{"formula": "Nb2Mo5", "sg": "I4/mmm", "xc": "DFT-PBEsol", "D(E) averaged from about 0.2 eV below to about 0.2 eV above EF [states/eV per atom]": 0.535, "VRH shear modulus G [GPa]": 109.8, "E_Hill [GPa]": 287.7, "C11 [GPa]": 452.5, "C12 [GPa]": 154.0, "C13 [GPa]": 153.1}
{"formula": "ε-Pu", "sg": "Im-3m", "xc": "OFR2", "remark": "not the ground state", "D(E) averaged from about 0.2 eV below to about 0.2 eV above EF [states/eV per atom]": 5.260, "mean Fermi speed [10⁵ m/s]": 1.715, "spin polarization around the Fermi energy [%]": 77.65, "highest spin magnetic moment among all atomic sites [μB]": 5.340, "relative total energy (P21/m phase taken as zero) [meV/atom]": 843.4}
{"formula": "RuNiCu", "sg": "Imm2", "case": "+2.4% uniaxial strain along [010], other dimensions held", "xc": "optB88-vdW", "D(E) averaged from about 0.2 eV below to about 0.2 eV above EF [states/eV per atom]": 1.649, "mean Fermi speed [10⁵ m/s]": 1.943, "strain energy Es [meV/atom]": 5.866, "axial stress under uniaxial loading (tensile positive) [GPa]": 5.442}
{"formula": "hexagonal PuGa₂", "sg": "#191", "xc": "mTASK", "D(E) averaged from about 0.2 eV below to about 0.2 eV above EF [states/eV per atom]": 0.810, "mean Fermi speed [10⁵ m/s]": 2.620, "spin polarization around the Fermi energy [%]": 59.74, "highest spin magnetic moment among all atomic sites [μB]": 5.651}
{"formula": "hexagonal Mo₄AlRuN₂", "sg": "#187", "case": "ε_[112̄0] = -1.5%, uniaxial", "xc": "SCAN", "D(E) averaged from about 0.2 eV below to about 0.2 eV above EF [states/eV per atom]": 0.588}
{"formula": "orthorhombic Mo₃Pt₃Co₂", "sg": "#25", "case": "[001], [100] shear strain component = +3%", "xc": "BLYP", "D(E) averaged from about 0.2 eV below to about 0.2 eV above EF [states/eV per atom]": 1.000, "spin polarization around the Fermi energy [%]": -20.17, "highest spin magnetic moment among all atomic sites [μB]": 1.354}
{"formula": "Re4Fe2CoNi3", "sg": "P4mm", "xc": "DFT-PBEsol", "D(E) averaged from about 0.2 eV below to about 0.2 eV above EF [states/eV per atom]": 1.057, "spin polarization around the Fermi energy [%]": -6.25, "highest spin magnetic moment among all atomic sites [μB]": 1.995}
{"formula": "RhCo5", "sg": "P-62m", "xc": "HSE12", "remark": "doubtful: it relaxed to a cell whose proportions differ from the given one's by over 8%", "D(E) averaged from about 0.2 eV below to about 0.2 eV above EF [states/eV per atom]": 0.236, "spin polarization around the Fermi energy [%]": -2.64, "highest spin magnetic moment among all atomic sites [μB]": 2.382}
{"formula": "monoclinic CuAg", "sg": "#11", "xc": "DFT (LDA)", "D(E) averaged from about 0.2 eV below to about 0.2 eV above EF [states/eV per atom]": 0.298, "mean Fermi speed [10⁵ m/s]": 10.01}
{"formula": "tetragonal PtAlIn", "sg": "#129", "case": "ε_[100] = +2.25%, uniaxial", "xc": "SCAN", "D(E) averaged from about 0.2 eV below to about 0.2 eV above EF [states/eV per atom]": 0.380}
{"formula": "HfZrTiRuN4", "sg": "P2/m", "case": "+1.5% biaxial strain in the (001) plane", "xc": "DFT (LDA)", "D(E) averaged from about 0.2 eV below to about 0.2 eV above EF [states/eV per atom]": 0.726}
{"formula": "tetragonal VRu₄Ge₃", "sg": "#139", "xc": "GAM", "D(E) averaged from about 0.2 eV below to about 0.2 eV above EF [states/eV per atom]": 0.526, "highest spin magnetic moment among all atomic sites [μB]": 1.003}
{"formula": "rhombohedral MgHf₂Pt₄Zn", "sg": "#166", "case": "ε_[0001] = +2.4%, uniaxial", "xc": "DFT-HSE06", "D(E) averaged from about 0.2 eV below to about 0.2 eV above EF [states/eV per atom]": 0.402, "strain energy Es [meV/atom]": 5.247, "axial stress under uniaxial loading (tensile positive) [GPa]": 3.702}
{"formula": "hexagonal ZrO", "sg": "P-62m", "case": "at 5 GPa", "xc": "WC", "D(E) averaged from about 0.2 eV below to about 0.2 eV above EF [states/eV per atom]": 0.048}
{"formula": "rhombohedral Ti₃Cr₂", "sg": "#166", "xc": "DFT-HSE06", "D(E) averaged from about 0.2 eV below to about 0.2 eV above EF [states/eV per atom]": 0.378}
{"formula": "post-perovskite Fe₂O₃", "sg": "#63", "case": "(010) biaxial strain, ε = -2.4%", "xc": "DFT-PBEsol", "D(E) averaged from about 0.2 eV below to about 0.2 eV above EF [states/eV per atom]": 0.793, "spin polarization around the Fermi energy [%]": -76.47, "highest spin magnetic moment among all atomic sites [μB]": 3.685, "experiment": "unstrained Fe2O3 (α, corundum, R-3c): ordered moment = 5 μB (for Fe, approximate, neutron diffraction)"}
{"formula": "YPt2Ge2", "sg": "P4/nmm", "case": "at 9 GPa", "xc": "WC", "D(E) averaged from about 0.2 eV below to about 0.2 eV above EF [states/eV per atom]": 0.448}
{"formula": "tetragonal ZrFe₂In", "sg": "#123", "xc": "MS0", "D(E) averaged from about 0.2 eV below to about 0.2 eV above EF [states/eV per atom]": 0.552, "mean Fermi speed [10⁵ m/s]": 4.322, "spin polarization around the Fermi energy [%]": -3.64, "highest spin magnetic moment among all atomic sites [μB]": 2.314}
{"formula": "cubic TaMo₂", "sg": "#227", "xc": "BLYP", "D(E) averaged from about 0.2 eV below to about 0.2 eV above EF [states/eV per atom]": 1.153}
{"formula": "monoclinic CoPtIr₂Si₄", "sg": "#6", "xc": "DFT (LDA)", "D(E) averaged from about 0.2 eV below to about 0.2 eV above EF [states/eV per atom]": 0.262}
{"formula": "orthorhombic VFeCoRh", "sg": "#47", "xc": "DFT (LDA)", "D(E) averaged from about 0.2 eV below to about 0.2 eV above EF [states/eV per atom]": 0.892, "mean Fermi speed [10⁵ m/s]": 3.285, "spin polarization around the Fermi energy [%]": -15.49, "highest spin magnetic moment among all atomic sites [μB]": 1.374}
{"formula": "LiMnBi", "sg": "P4/nmm", "case": "on the lattice of LiMnSb", "xc": "DFT (LDA)", "D(E) averaged from about 0.2 eV below to about 0.2 eV above EF [states/eV per atom]": 0.795, "spin polarization around the Fermi energy [%]": -33.58, "highest spin magnetic moment among all atomic sites [μB]": 3.361, "spin-orbit-induced magnetic anisotropy energy (positive for an easy axis) [meV/atom]": -0.031, "magneto-crystalline anisotropy energy (MAE) per volume (positive values favour an easy axis) [MJ/m³]": -0.237, "orbital moment of the most magnetic element [μB]": 0.097}
{"formula": "tetragonal CsFeSb", "sg": "#129", "case": "at a pressure of 2 GPa", "xc": "DFT-PBEsol", "D(E) averaged from about 0.2 eV below to about 0.2 eV above EF [states/eV per atom]": 1.039, "highest spin magnetic moment among all atomic sites [μB]": 2.036}
{"formula": "orthorhombic Li₂AuBi", "sg": "#63", "xc": "DFT-r2SCAN", "D(E) averaged from about 0.2 eV below to about 0.2 eV above EF [states/eV per atom]": 0.072}
{"formula": "Ba2CoUO6", "sg": "Fm-3m", "xc": "DFT-HSE06", "remark": "doubtful", "D(E) averaged from about 0.2 eV below to about 0.2 eV above EF [states/eV per atom]": 0.469, "spin polarization around the Fermi energy [%]": -100}
{"formula": "orthorhombic V₆CrFe", "sg": "#65", "case": "at a pressure of 5 GPa", "xc": "optB86b-vdW", "D(E) averaged from about 0.2 eV below to about 0.2 eV above EF [states/eV per atom]": 1.099}
{"formula": "rhombohedral Au₂CuSn", "sg": "#160", "xc": "rev-vdW-DF2", "D(E) averaged from about 0.2 eV below to about 0.2 eV above EF [states/eV per atom]": 0.348, "mean Fermi speed [10⁵ m/s]": 9.519}
{"formula": "orthorhombic MnFe₅GeGa", "sg": "#38", "case": "ε_[010] = +1.5%, uniaxial", "xc": "DFT-PBEsol", "D(E) averaged from about 0.2 eV below to about 0.2 eV above EF [states/eV per atom]": 0.846, "spin polarization around the Fermi energy [%]": 13.36, "highest spin magnetic moment among all atomic sites [μB]": 2.187, "strain energy Es [meV/atom]": 1.555, "axial stress under uniaxial loading (tensile positive) [GPa]": 2.808}
{"formula": "Ba2InBiP", "sg": "P21/m", "case": "at 0.5 GPa", "xc": "DFT-r2SCAN", "D(E) averaged from about 0.2 eV below to about 0.2 eV above EF [states/eV per atom]": 0.444}
{"formula": "tetragonal BaCrS₂", "sg": "#129", "case": "(001) biaxial strain, ε = +3%", "xc": "r²SCAN+SOC", "D(E) averaged from about 0.2 eV below to about 0.2 eV above EF [states/eV per atom]": 0.162, "highest spin magnetic moment among all atomic sites [μB]": 3.657, "maximum magnitude of the site-projected orbital moment [μB]": 0.021}
{"formula": "hexagonal Sc₂CuGe₃", "sg": "#187", "xc": "DFT-PBEsol", "D(E) averaged from about 0.2 eV below to about 0.2 eV above EF [states/eV per atom]": 0.426}
{"formula": "orthorhombic Ti₃C₂N", "sg": "#71", "xc": "DFT (LDA)", "D(E) averaged from about 0.2 eV below to about 0.2 eV above EF [states/eV per atom]": 0.271}